Within HSEsol, Cs₂PdBr₅ [P4/mmm] is found to have a calculated smallest valence-to-conduction band separation at the same k-point of 0.98 eV, a density of 4.30 g/cm^3 and an energy above the convex hull of competing phases of 4 meV per atom.

Within r2SCAN, ScTi₃Fe₈ [P3m1] is found to have an average volume per atom of 13.7 Å^3/atom.

Within r2SCAN+rVV10, Na₂H₂S₃O₁₀F₂ [P1] is found to have a ΔE_f of -1.66 eV per atom.

KEuTi2O6 [Cm] was studied in r2SCAN, where its maximum magnetic moment on an individual atom equals 6.06 Bohr magnetons, its magnetic polarization J equals 0.59 T and its energy of the lowest non-ferromagnetic order relative to the ferromagnetic state equals 5 meV per magnetic atom.

Within r2SCAN, CsK₂Cu₃P₂ [R3̄m] is found to have a ΔE_f of -0.42 eV per atom.

Rh3Si2 [P-3m1] was studied in r2SCAN, where its net magnetic moment μ equals 0.00 Bohr magnetons per atom.

Within r2SCAN+U, K₃Mo₂Cl₉ [R3] is found to have a ΔE_f of -1.71 eV per atom.

K₂Co(HPO₃)₂·2H₂O [C2/m] was studied in r2SCAN, where its density equals 2.52 g/cm^3, its energy above the convex hull of competing phases equals 64 meV per atom and its cohesive energy (E_coh) equals 4.22 eV per atom.

Pt₃Bi₄Te₂ [P31m] was studied in rev-vdW-DF2, where its average volume per atom equals 26.7 Å^3/atom.

Within r2SCAN+U, RbCoF₄ [C2/c] is found to have a largest altermagnetic splitting between spin-up and spin-down bands of 0.11 eV, an average altermagnetic (AM) splitting of opposite-spin bands of 0.020 eV and an altermagnetic (AM) stabilisation energy ΔE = min(E_non-AM) − min(E_AM) of 1.9 meV per magnetic atom.

A-Gd₂O₃ was studied in HSE06, where its calculated bandgap energy equals 5.56 eV. In the lab, Gd2O3 (Ia-3) shows a band gap of 5.2 eV.

La₂Os₂Ir₃B₄ [Fmmm] was studied in PBE, where its ΔE_f equals -0.58 eV per atom.

K₃Nb₃O₆(BO₃)₂ [P31m] was studied in PBE, where its density equals 3.70 g/cm^3, its energy above the convex hull of competing phases equals -14 meV per atom and its cohesive energy (E_coh) equals 6.21 eV per atom.

VO2F [Cc] was studied in r2SCAN, where its density equals 3.49 g/cm^3, its energy above the convex hull of competing phases equals 52 meV per atom and its cohesive energy (E_coh) equals 5.40 eV per atom.

Li₂CoCrO₄ [R3̄m] was studied in PBE+U, where its density equals 4.55 g/cm^3.

Within r2SCAN, AgInOCl2 [Pmmn] is found to have a ΔE_f of -1.23 eV per atom.

Within r2SCAN+D4, LuAgSe2 [I41md] is found to have a net magnetic moment μ of 0.00 Bohr magnetons per atom.

marcasite-type OsP₂ [Pnnm] was studied in r2SCAN, where its ΔE_f equals -0.61 eV per atom. As measured, it has a formation enthalpy of -31.5 kcal/mol (298 K).

Mn2CoSn [Pmm2] was studied in PBE, where its density equals 8.38 g/cm^3, its energy above the convex hull of competing phases equals 153 meV per atom, its cohesive energy (E_coh) equals 3.89 eV per atom and its DOS(E_F) equals 0.80 per eV per atom.

Rb3OCl [Pnma] was studied in PBE, where its ΔE_f equals -1.34 eV per atom.

Th₂N₂Se [P3̄m1] was studied in PBE, where its density equals 9.31 g/cm^3, its energy above the convex hull of competing phases equals -290 meV per atom and its cohesive energy (E_coh) equals 7.07 eV per atom. In the lab, Th2N2Se (P-3m1) shows a density of 9.43 g/cm³ (Ce2O2S type, X-ray density, X-ray diffraction).

ZrMnCu₂Be₂ [Cmmm] was studied in r2SCAN, where its density equals 6.31 g/cm^3, its cohesive energy (E_coh) equals 4.18 eV per atom and its DOS(E_F) equals 0.50 per eV per atom.

Mo3SeS3 [R-3] was studied in r2SCAN+rVV10, where its DOS(E_F) equals 0.576 per eV per atom.

Mn₃Ni₂Be₄Tl [I4/mmm] was studied in r2SCAN+rVV10, where its calculated bandgap energy equals 0.00 eV.